DFT results

At the DD-PBE0 on HSE06 geometries level, substitutional Zn (Zn_Si) in diamond cubic elemental silicon (charge -1, spin 1/2, about Cs symmetry, nucleus: Si with 4 Si at 2.36 Å, 7.73 Å from the atom with the most spin, mean of 2 alike) (remark: the isotropic part lacks core polarization) shows a Si-29 contact hyperfine constant of -4.74 MHz and an anisotropic ²⁹Si hyperfine constant b (A∥ = a + 2b) of -1.74 MHz.